At the r2SCAN level, TiWAu [P-3m1] shows a room-temperature resistivity of 50.7 micro-ohm cm.
At the PBEsol level, Ti2Cu [I4/mmm] shows a room-temperature resistivity of 25.2 micro-ohm cm.
At the r2SCAN level, WP2 [C2/m] shows a room-temperature resistivity of 49.9 micro-ohm cm.
At the r2SCAN level, Ba2Zn2SiGe [P-6m2] (remark: doubtful) shows a room-temperature resistivity of 64.7 micro-ohm cm.
According to r2SCAN, Ti4N3 [I4/mmm] has a room-temperature resistivity of 40.8 micro-ohm cm.
At the r2SCAN level, InPdTi4C2 [P-6m2, hexagonal] (lattice parameters set to Ti4CuInC2 values) shows a room-temperature resistivity of 59.8 micro-ohm cm.
At the PBEsol level, AlIr [Pm, monoclinic] shows a room-temperature resistivity of 24.2 micro-ohm cm.
At the r2SCAN level, ordered Ta0.5Nb0.5Mo [Pm, monoclinic] shows a room-temperature resistivity of 6.8 micro-ohm cm.